Calculated properties

Li2Ba2TeO6 (space group R-3m); r2SCAN meta-GGA; me* in the ab plane: 0.62 mₑ; me* along c: 0.40 mₑ
Sn3W(PO4)6 (space group #146); r2SCAN meta-GGA; me* in the ab plane: 18 mₑ; me* along c: 23 mₑ
CsAcMo2O7 (cesium actinium molybdenum oxide) (space group #123); r2SCAN+U; me* in the ab plane: 1.8 mₑ; me* along c: 11 mₑ
Li2ReCl6 (lithium rhenium chloride) (space group #58); r2SCAN meta-GGA; me* along c: 7.2 mₑ; electron mass parallel to the b-axis: 16 mₑ; electron effective mass along [100]: 19 mₑ
Cs2Sc2HfSe6 (cesium scandium hafnium selenide) (space group #12); r2SCAN+rVV10; electron mass parallel to the b-axis: 0.45 mₑ; me* (7° from [100]): 0.69 mₑ; effective mass of electrons at an angle of 7° to the normal of the ab plane: 1.6 mₑ
CsAmW2O8 (cesium americium tungsten oxide) (space group #15); r2SCAN meta-GGA; electron mass parallel to the b-axis: 45 mₑ; effective mass of electrons at an angle of 20° to the normal of the ab plane: 46 mₑ
FrBa2Nb3O10 (space group P4/mmm); r2SCAN meta-GGA; me* in the ab plane: 0.31 mₑ
Ca2ScWO6 (space group C2/m); r2SCAN+U; electron effective mass perpendicular to the bc plane: 0.72 mₑ; electron mass parallel to the b-axis: 1.3 mₑ; me* along c: 1.3 mₑ
α-potassium gadolinium tungstate; r2SCAN meta-GGA; [10−1]-direction electron mass: 2.6 mₑ; effective mass of electrons at an angle of 21° to the normal of the ab plane: 3.8 mₑ; electron mass parallel to the b-axis: 18 mₑ
Tl3AgMn2Cl8 (thallium silver manganese chloride) (space group #164); r2SCAN+U+rVV10; me* in the ab plane: 1.7 mₑ; me* along c: 0.86 mₑ
Cs2TcI4Br2 (space group #12); r2SCAN+rVV10; electron mass parallel to the b-axis: 3.6 mₑ; effective electron mass at 28° to the [101] direction: 4.0 mₑ; effective electron mass at 10° to the [10−1] direction: 12 mₑ
Ba3P2O2S6 (space group #164); r2SCAN+rVV10; me* in the ab plane: 0.41 mₑ; me* along c: 1.4 mₑ
KNa2SmI6 (potassium sodium samarium iodide) (space group #146); r2SCAN+rVV10; me* in the ab plane: 7.2 mₑ; me* along c: 11 mₑ
K2BaSb2O7 (space group #139); r2SCAN meta-GGA; me* in the ab plane: 0.32 mₑ; me* along c: 0.95 mₑ
AgBi2RuO6 (silver bismuth ruthenium oxide) (space group #146); r2SCAN meta-GGA; me* in the ab plane: 2.5 mₑ; me* along c: 3.1 mₑ
CsTlCuF6 (space group Imma); r2SCAN meta-GGA; me* along c: 1.6 mₑ; electron mass parallel to the b-axis: 1.7 mₑ; electron effective mass along [100]: 1.8 mₑ
Sb3SeBr7 (space group P3m1); r2SCAN+rVV10; me* in the ab plane: 0.31 mₑ; me* along c: 3.7 mₑ
C14H13PS (space group #4); r2SCAN+rVV10; me* (7° from [100]): 2.6 mₑ; electron mass parallel to the b-axis: 4.1 mₑ; effective mass of electrons at an angle of 7° to the normal of the ab plane: 4.7 mₑ
Sr2PtN2 (strontium platinum nitride) (space group #139); r2SCAN meta-GGA; me* in the ab plane: 4.6 mₑ; me* along c: 0.80 mₑ
BaSnBr6 (barium tin bromide) (space group #12); r2SCAN+rVV10; effective electron mass at 7° to the [101] direction: 0.19 mₑ; electron mass parallel to the b-axis: 0.33 mₑ; effective electron mass at 8° to the [10−1] direction: 0.41 mₑ
CrGeTe3 (space group R-3); r2SCAN+rVV10; me* in the ab plane: 0.35 mₑ; me* along c: 0.79 mₑ
Na3BiCl6 (sodium bismuth chloride) (space group #5); r2SCAN+rVV10; electron mass parallel to the b-axis: 1.2 mₑ; me* (10° from [100]): 1.4 mₑ; effective mass of electrons at an angle of 10° to the normal of the ab plane: 8.5 mₑ
Sm4GaSbS9 (space group #41); r2SCAN meta-GGA; electron mass parallel to the b-axis: 1.4 mₑ; me* along c: 2.6 mₑ; electron effective mass along [100]: 4.1 mₑ
Cs2MnGaH6 (cesium manganese gallium hydride) (space group #164); r2SCAN meta-GGA; me* in the ab plane: 2.8 mₑ; me* along c: 0.77 mₑ
BaSrPuN3 (barium strontium plutonium nitride) (space group #15); r2SCAN meta-GGA; effective electron mass at 15° to the [101] direction: 1.5 mₑ; effective electron mass at 14° to the [10−1] direction: 4.5 mₑ; electron mass parallel to the b-axis: 5.5 mₑ
Gd2Cu(SeO3)4 (space group #14); r2SCAN meta-GGA; me* along c: 3.9 mₑ; electron mass parallel to the b-axis: 6.1 mₑ
Na2CeNpS4 (sodium cerium neptunium sulfide) (space group #10); r2SCAN meta-GGA; effective electron mass at 10° to the [10−1] direction: 1.0 mₑ; effective electron mass at 11° to the [101] direction: 1.2 mₑ; electron mass parallel to the b-axis: 1.3 mₑ
Na4TlIn3O8 (sodium thallium indium oxide) (space group #166); r2SCAN meta-GGA; me* in the ab plane: 0.28 mₑ; me* along c: 0.36 mₑ
RbGe2SiP3 (space group #26); r2SCAN+rVV10; me* along c: 0.33 mₑ; electron effective mass along [100]: 0.36 mₑ; electron mass parallel to the b-axis: 0.93 mₑ
Li2Tl3MoF9 (space group P-3m1); r2SCAN+U; me* in the ab plane: 25 mₑ; me* along c: 17 mₑ
K2Am2Ti3O10 (potassium americium titanium oxide) (space group #42); r2SCAN meta-GGA; electron effective mass along [100]: 4.0 mₑ; me* along c: 5.9 mₑ
Ba2SrPbS4 (barium strontium lead sulfide) (space group #74); r2SCAN+rVV10; electron mass parallel to the b-axis: 0.47 mₑ; electron effective mass along [100]: 0.53 mₑ; me* along c: 0.67 mₑ